Simulation summary

Task: estimate the HSE result for interstitial H in amorphous In-Ga-Sn-Zn oxide (In:Ga:Sn:Zn = 2:1:1:2) (145-atom supercell, sample 6) (remark: a learned potential made the glass; the activation energy is too high, to judge by measurements on In-Ga-Zn oxides).
Answer: long-range migration enthalpy E_m from the ground-state site, q = +1 1.66 eV